Simulation summary

Mg5ZnGa4 in P4/mmm, (110) surface, 9.3 Å film by HISS (remark: doubtful: it includes the strain energy of another functional's geometry) → surface energy 0.65 J/m2
Sc5CuZn4 in P4/mmm, (101) surface, 9.6 Å film by LDA (remark: doubtful: it includes the strain energy of another functional's geometry) → surface energy 1.76 J/m2
Cu5In in P-62m, (10-10) face, film 15.9 angstroms in thickness by SG4 (remark: doubtful: it includes the strain energy of another functional's geometry) → surface energy 1.73 J/m2
LaRhGe2 in Cmcm, (001) face, film 6.5 angstroms in thickness by PET-MAD-S 1.6 (machine-learned potential) → surface energy 1.10 J/m2
SrSnS2 in P2_1/m, (100) face, film 8.4 angstroms in thickness by PBEsol → surface energy 0.50 J/m2
Ca6IrAg5 in Cmmm, (100) face, film 7.6 angstroms in thickness by r²SCAN → surface energy 0.67 J/m2
TiAuAl in P-6m2, (11-20) surface, 6.5 Å film by HSE06 (remark: doubtful: it includes the strain energy of another functional's geometry) → surface energy 1.79 J/m2
NbW2 in P-3m1, (10-10) face, film 11.7 angstroms in thickness by rev-vdW-DF2 → surface energy 3.63 J/m2
Np2Pt2In in P4/mbm, (100) face, film 7.6 angstroms in thickness by r²SCAN (remark: not the ground state; doubtful: it includes the strain energy of another functional's geometry) → surface energy 1.35 J/m2
Cu8In in I4/mmm, (100) face, film 7.8 angstroms in thickness by PET-OMat-S (machine-learned potential) → surface energy 1.50 J/m2
YFeGe in I4/mmm, (100) surface, 8.0 Å film by HSE06 (remark: doubtful: it includes the strain energy of another functional's geometry) → surface energy 1.42 J/m2
FeCoAl2 in Fm-3m, (110) face, film 8.0 angstroms in thickness by SevenNet-0 (machine-learned potential) → surface energy 1.94 J/m2